First-principles data

[r2SCAN+U] B1 H2 Mn1 O6 P1 (No. 154): ab-plane hole mass = 44 m₀, hole mass parallel to the c-axis = 32 m₀